Simulation summary

- one Zr atom on free-standing monolayer 1H-MoSe2 with O in place of one Se of the upper face, at its deepest site: r2SCAN+rVV10 (remark: a lower state that displaces an atom of the sheet isn't counted) minimum Zr–Mo separation 2.62 angstrom